Computed values

1. gas-phase dissociative electron attachment e⁻ + SiMe3F → SiMe3⁻ + F: ωB97M-V//ωB97X-D3(BJ) (remark: not checked against measurements) thermochemical threshold energy at 0 K 6.01 eV
2. a-Ga-Zn-O (cation ratio Ga:Zn = 1:5), H atom (neighbours Zn at 1.62 Å (which has 3 O), Zn at 1.75 Å (3 O), Zn at 2.23 Å (4 O); nearest O at 2.64 and 2.73 Å) at interstitial H (charge -1; as H on metal; nearest metals Zn at 1.6 Å, Zn at 1.7 Å, Zn at 2.2 Å, Zn at 2.8 Å and Zn at 3.2 Å): r²SCAN (remark: such values missed their lab check, which had only other elements; a learned potential made the glass; usually not the lowest form at this charge; includes a lasting rearrangement of the glass) quadrupole coupling C_Q of ²H 0.072 MHz, field-gradient asymmetry η 0.32
3. AlCl3 adsorbate on Cl-modified α-cristobalite SiO2(101) (Cl: 4.9 nm⁻²), adsorbed without dissociation, 0.61/nm²: r2SCAN+rVV10 shortest bond from adsorbate Al to surface Cl 2.47 Å, largest change in Al-Cl bond length on adsorption 0.032 Å
4. aqueous reaction with reactants CH3C(O)OOH and SiF(OH)(SiH3)2 and products CH3COOH and SiF(OH)(SiH3)(OSiH3), 1 molar in pure water, molecules treated as undissociated, explicit solvent omitted: ωB97M-V/C-PCM//B3LYP-D4 (remark: checked against only a few measurements) Gibbs energy of reaction at 25 °C -551.3 kJ/mol
5. gas-phase dissociative electron attachment e⁻ + Si(SiMe3)F2 → SiF2 + SiMe3⁻: CCSD(T)//ωB97X-D3(BJ) (remark: not checked against measurements) thermochemical threshold energy at 0 K 0.43 eV
6. the gas-phase dissociative ionization e⁻ + SiMe3(SH) → SiMe3 + SH⁺ + 2 e⁻: PBE0-D3(BJ)//ωB97X-D3(BJ) (remark: not checked against measurements) thermochemical threshold energy at 0 K 14.30 eV
7. SF6/MgO(100) adsorption system with a bare substrate, adsorbed without dissociation, 0.71/nm²: r2SCAN+rVV10 shortest bond from adsorbate F to surface Mg 2.62 Å, largest change in S-F bond length on adsorption 0.009 Å
8. dissociation of adsorbed (CH3)3CNH2 into adsorbed CH3C(CH2)(CH3)NH2 and H on NH-precovered Rh(111) (7.9 NH per nm²), cell cross-section 1.01 nm^2: harmonic transition-state theory on RPBE//rev-vdW-DF2 (remark: the layer rearranges into a higher form than its reference, and a lower one may exist; may be too fast, as any rise to the separated fragments isn't counted; the reactant is unbound in this method, so this means little) log10 of the forward rate constant in s⁻¹ (200 °C) -17.9, log10 of the forward rate constant in s⁻¹ (300 °C) -12.8, log10 of the forward rate constant in s⁻¹ (400 °C) -9.2